DFT results

| Compound | Symmetry | Case | Functional | Remark | Result |
|---|---|---|---|---|---|
| fragmentation of RhO into rhodium and oxygen atoms in the vapor phase | - | - | r²SCAN-D4//ωB97X-D3(BJ) | not checked against measurements; a ground state's spin is unsure; an atom's spin-orbit lowering may be too small | D_0 4.41 eV |
| hydroxylated rutile SnO2(110), with 4.7 terminal OH and 4.7 bridging OH per nm² | - | (dimethylamino)trimethylsilane adsorbed, 1.29 nm² cell | transition-state theory on rev-vdW-DF2//r²SCAN+rVV10 | not checked against measurements; a lower, reacted state exists; sensitive to the slab's thickness | Arrhenius desorption activation energy of the intact molecule at 250 °C 0.62 eV; log10 of the rate coefficient for molecular desorption in s⁻¹ at 150 °C 10.4; log10 of the rate coefficient for molecular desorption in s⁻¹ at 250 °C 11.8; log10 of the rate coefficient for molecular desorption in s⁻¹ at 350 °C 12.7 |
| single Mo adatom at an Zn-substituted close-packed step of Mo(110), with every second edge atom replaced by Zn | - | - | PBEsol | the adatom is metastable, as it's lower once it enters or rearranges the surface; the added element's arrangement is assumed | ΔE(terrace → step foot) -0.684 eV |
| CHNC/Ir(111) adsorption system | - | - | optB88-vdW//rev-vdW-DF2 | the same calculation in rev-vdW-DF2 missed its lab check | formation energy relative to CH4(g), NH3(g) and H2(g) 3.46 eV |
| the first transition state in the aqueous cleavage of the Si-Si bond of SiH(SiH3)2-SiH3 (a cluster model of silicon) by water (helped by NH3) | - | 3 further explicit waters, etchant at 1 mol/L, associative path; at this point: Si-O forms | B3LYP-D4/C-PCM | - | Si–Si_LG distance (LG: leaving group) 2.341 Å; imaginary frequency (absolute value) 102 cm-1; silicon–oxygen separation along the forming bond 2.195 Å; ∠(incoming group···central atom–leaving group) 84 degrees |
| monoclinic HfO2 | P2_1/c | interstitial Ru | DD-RSH-CAM | a lower state may be missing; less sure for a partly filled d or f shell; this method missed its lab check | (+4/+3) defect level above the top of the valence band 1.57 eV; (+4/+3) defect level below the bottom of the conduction band 5.22 eV; (+3/+2) defect level above the top of the valence band 2.42 eV; (+3/+2) defect level below the bottom of the conduction band 4.36 eV; (+2/+1) defect level above the top of the valence band 3.37 eV; (+2/+1) defect level below the bottom of the conduction band 3.41 eV |
| an isolated pair of neutral Al and Ca atoms | - | lowest electronic state found, head-on collision, by centre-of-mass energy | scalar-relativistic ωB97M-V | not checked against measurements | r_min(E = 1 eV) 2.319 Å; r_min(E = 3 eV) 1.999 Å; r_min(E = 10 eV) 1.579 Å; r_min(E = 30 eV) 1.252 Å; r_min(E = 100 eV) 0.941 Å; r_min(E = 300 eV) 0.647 Å |
| SiC | F-43m | Si vacancy at the Si core of the Lomer edge dislocation, Burgers vector 1/2⟨110⟩, line along ⟨110⟩, glide plane (001), core structure: 5/7 ring, one defect per 12.3 Å of line | r2SCAN | this method missed its lab check in Si; the crystal between the cell's cores is strongly sheared; a neighbour fills the vacancy at the core or in the bulk | Eb to the dislocation (Eb > 0 attractive), EF at midgap, q_core = +1, q_bulk = +2 3.19 eV; Eb to the dislocation (q = +2, Eb > 0 attractive) 2.97 eV; Eb to the dislocation (q = +1, Eb > 0 attractive) 3.36 eV |
| BeNi | Pm-3m | - | r2SCAN | not checked against measurements; the lattice has imaginary phonons at 295 K in one or more functionals | ρλ at constant λ 7.65 ×10⁻¹⁶ Ω m² |
| ZrSiO4 | I41/amd | N on O's site, in its lowest form at each charge | HSE06 | the supercell may bias an open shell's anisotropy; not checked against measurements | defect level E(0/-1) − Ev, hydrostatic strain with ΔV/V₀ = -1.5% 2.502 eV; defect level E(0/-1) − Ev, hydrostatic strain with ΔV/V₀ = +1.5% 2.470 eV; Fermi level above EV at which the stable charge state changes between 0 and -1, with -2% biaxial strain in the (001) plane 2.486 eV; Fermi level above EV at which the stable charge state changes between 0 and -1, with +2% biaxial strain in the (001) plane 2.460 eV; defect level E(0/-1) − Ev in the most stable orientation, uniaxially stressed along [100] to -1% strain 2.511 eV; defect level E(0/-1) − Ev in the most stable orientation, uniaxially stressed along [100] to +1% strain 2.506 eV |
| Cu(100)-supported Pt6 cluster | - | lowest flat-lying form | r²SCAN+rVV10 | - | r_min(Pt-Pt) within the cluster 2.58 Å; shortest interatomic distance to Cu in the surface 2.48 Å; overall charge state of the cluster from Bader charge analysis -1.92 e; net Hirshfeld spin moment of the cluster 0.0 Bohr magnetons; cluster adhesion energy referenced to the unrelaxed gas-phase cluster in its supported shape (positive means bound) 16.66 eV |
| GaInZnO4 | R3m | Ti incorporated on the In sublattice | r²SCAN with HSE06 band edges + a polaron self-interaction correction | less sure for a partly filled d or f shell; the host's gap may be too narrow; this method missed its lab check | (+1/0) defect level above the top of the valence band 2.82 eV; (+1/0) defect level below the bottom of the conduction band 0.20 eV |
| elementary step CH3CH2CH3* + * → CH3CH2CH2* + H* on Al3Ta(110) with Al termination | - | - | RPBE//rev-vdW-DF2 | - | transition-state energy relative to the gas-phase reactant 1.97 eV |
| Al/Ta co-substituted HfO2 (monoclinic, P21/c) with cation fractions of 6.25% and 6.25%, respectively | - | clamped to the polar phase's (001) plane at 0% biaxial strain, in its own lowest orientation, one quasi-random Hf28Al2Ta2O64 cell | LDA | not checked against measurements | tr(ε^S)/3 (static, relative) 18.3; static permittivity normal to the film at fixed strain, with its long axis along the film's normal and its twofold axis in the film's plane 15.1; ⟨ε∞⟩ 5.02; ε_min^S (static, smallest principal value) 14.9; intermediate principal static dielectric constant at constant strain 19.8; largest principal static dielectric constant at fixed strain 20.1 |
| gas-phase reaction SbH2(NEtMe) → SbH3 + MeN=CHMe | - | - | ωB97M(2)//PBE0-D3(BJ) | not checked against measurements | molar enthalpy of reaction, Δ_rH_m, at 298 K 54.4 kJ mol⁻¹ |
| gaseous HfI(NMe2)3 | - | name: tris(dimethylamido)iodohafnium | r²SCAN-D4//ωB97X-D3(BJ) | not checked against measurements; probably a little low, as the bonds to iodine come out too short; the ion is at best metastable | VDE of the anion 1.07 eV |